Simulation summary

[CCSD(T)//ωB97X-D3(BJ)] gas-phase dissociation ZnH(OSiMe3) → ZnH + OSiMe3 (remark: not checked against measurements): dissociation energy at 0 K = 4.88 eV
[PBE0-D3(BJ)//ωB97X-D3(BJ)] gas-phase dissociation LaH(iPr)2 → La(iPr)2 + H (remark: not checked against measurements): dissociation energy at 0 K = 2.87 eV
[ωB97M-V//ωB97X-D3(BJ)] gas-phase decomplexation of tetrahydrofuran from ScCl3(thf), thf: tetrahydrofuran (remark: not checked against measurements): dissociation energy at 0 K = 1.67 eV
[CCSD(T)//ωB97X-D3(BJ)] gas-phase dissociation RhCp(NH3) → RhCp + NH3 (remark: not checked against measurements): dissociation energy at 0 K = 1.16 eV
[CCSD(T)//ωB97X-D3(BJ)] gas-phase dissociation GaMe3(OMe2) → GaMe3 + Me2O (remark: not checked against measurements): dissociation energy at 0 K = 0.59 eV
[CCSD(T)//ωB97X-D3(BJ)] the gas-phase dissociation MnCpF → MnF + Cp (remark: not checked against measurements): dissociation energy at 0 K = 3.39 eV
[ωB97M-V//ωB97X-D3(BJ)] the gas-phase dissociation YCl3(PMe3) → YCl2(PMe3) + Cl (remark: not checked against measurements): dissociation energy at 0 K = 5.83 eV
[ωB97M-V//ωB97X-D3(BJ)] gas-phase dissociation Ni(OH)(dmamp) → Ni(dmamp) + OH, dmamp: 1-dimethylamino-2-methyl-2-propoxo (remark: not checked against measurements): dissociation energy at 0 K = 4.14 eV